Computed values

1. VLaBaO4 (space group Cmcm, No. 63): GGA-PBEsol DOS within ~0.4 eV of EF 0.349 states/eV per atom, spin polarisation near the Fermi level 59.38 %, maximum local spin moment 1.310 μ_B
2. Pb2RuCaO6 (space group P21/c, No. 14), point defect Va(O)^{0} (site 1 of 3), cell size N_atoms = 40: N12 DOS within ~0.4 eV of EF 0.383 states/eV per atom, spin polarisation near the Fermi level 8.87 %, total magnetic moment per cell 8.335 μ_B, maximum local spin moment 1.390 μ_B